Computed values

Q: What does HSE give for BaSrLuFeO6 (F-43m)?
A: The calculated E_gap is 1.78 eV.